DFT results

compound	symmetry	system	functional	remark	result
pyrite-type ruthenium ditelluride	-	under 2 GPa	EV93	-	calculated smallest direct gap 0.485 eV
KAgTe	P4/nmm	-	HSE06	without LO-TO splitting	ω_max(Γ) 124 1/cm
CaLaCd₂	Fm3̄m	-	mBEEF	-	mean density of states in a window of roughly ±0.2 eV centred on E_F 0.652 states/eV per atom; average electron speed at the Fermi level 5.044 10⁵ m/s
In₂Al₃As₄Sb	R3m	with the lattice vectors of In₂Al₃P₄Sb	r2SCAN	-	lowest ω_opt(Γ) (< 0 if imaginary) 31.92 1/cm
In₂GaAlAs₄	P3m1	-	HSE06	without LO-TO splitting	ω_max(Γ) 363 1/cm
GaGeSb	P3̄m1	-	optPBE-vdW	-	mean density of states in a window of roughly ±0.2 eV centred on E_F 0.097 states/eV per atom
Pb3Ge5	Amm2	+2.25% biaxial strain in the (010) plane	HSE06	-	calculated band gap 0.0 eV
TiNbMoCu	F4̄3m	-	HSEsol	-	lowest ω_opt(Γ) (< 0 if imaginary) 181.2 1/cm
LuInB₂O₆	R3̄	-	TM	-	atomic volume 11 Å^3/atom
ScRhCuZn	F4̄3m	-	HSE06	-	elastic stiffness constant C44 54.02 GPa; Poisson's ratio (Hill) 0.425
Rh₃In	I4/mmm	-	vdW-DF3-opt2	doubtful: it includes the strain energy of another functional's geometry	heat of formation -0.2 eV/atom
CoPt₄Cd	P4/mmm	-	PBEsol+DMFT	-	largest long-lived d-shell local moment in the paramagnetic state 1.546 Bohr magnetons; max. d-shell μ_inst 1.860 Bohr magnetons; QP mass enhancement 2.877
Ba2Al2Se5	P-3m1	-	rVV10	-	heat of formation -1.3 eV/atom
Pb5SSe2Te2	R3m	-	PBE0	-	calculated band gap 1.5 eV
NaKInGaF6	F-43m	+3% shear strain between [001] and [110]	HSE06	-	calculated band gap 5.1 eV
Heusler Co₂FeSi	-	[001] axis strained uniaxially by -2.4%	HSE06	-	lowest ω_opt(Γ) (< 0 if imaginary) 255.3 1/cm